crystal, symmetry, system, method, remark, result
CdZrO3 crystallized in a perovskite lattice, -, "stress-free, space group R3c, pseudocubic axes a ≤ b ≤ c", PBEsol on r2SCAN+rVV10 geometries, not checked against measurements, mean Born effective charge of O along a -2.76 e; mean Born effective charge of O along b -2.76 e; mean Born effective charge of O along c -2.76 e
reaction Nb(O)H2(g) + e⁻ → NbH2(g) + O⁻(g), -, -, B2GP-PLYP-D3(BJ)//ωB97X-D3(BJ), not checked against measurements, thermochemical threshold energy at 0 K 6.61 eV
gaseous triethylgallium (GaEt3), -, "Ga atom (bonded to 3 C), isolated molecule", PBEsol ΔSCF on r2SCAN+rVV10 geometries, "its lab check passed, but lacked some of these elements; its calibration, in a metal, may not carry over", "core-level Ga 2p3/2 binding energy (from the vacuum level, calibrated to one measured line) 1122.66 eV"
clean AlAs(110), -, "reaction Sn (adatom) + Al (top layer) → Sn (top layer) + Al (adatom) (an adatom's exchange into the top layer), 1.36 nm² cell", transition-state theory on r2SCAN+rVV10, not checked against measurements; a structure isn't fully relaxed, log10 of the rate constant of crossing the barrier in s⁻¹ (400 °C) 0.7; log10 of the rate constant of crossing the barrier in s⁻¹ (550 °C) 2.9; log10 of the rate constant of crossing the barrier in s⁻¹ (700 °C) 4.4
monoclinic HfO2, P21/c, "Au on Hf's site, net spin 1 μB at charge -2 and 0 μB at charge -3", DD-r2SCAN, it has rearranged away from the named sites, transition level above valence band (-2/-3) 4.08 eV; transition level below conduction band (-2/-3) 2.50 eV
one N atom replacing one O atom in amorphous In-Zn oxide (In:Zn atomic ratio 5:1), -, "at an O site originally bonded to Zn at 2.07 Å, In at 2.16 Å, In at 2.19 Å, In at 2.33 Å", HISS, "a learned potential made the glass; not checked against measurements, and a related check on crystals missed; one site in one model; includes a lasting rearrangement of the glass", transition level below conduction band (+1/-1) 0.84 eV; transition level above valence band (+1/-1) 1.96 eV
SiClF3* on Si-terminated CoSi2(111), -, -, r2SCAN+rVV10//rev-vdW-DF2, the same calculation in rev-vdW-DF2 missed its lab check, "adsorption energy (negative if bound) -0.29 eV; formation energy (against HF(g), SiH4(g), HCl(g) and H2(g)) -5.27 eV"
reaction Al(CH3CH(CH2)CH3)(Me-amd)* → Al(CH3CH(CH2)CH3)* + Me-amd* on Al-terminated RuAl(100), -, "Me-amd: N,N'-dimethylacetamidinate", r2SCAN+rVV10//rev-vdW-DF2, this method puts whole depositions too far uphill, reaction energy (each species adsorbed separately) 0.42 eV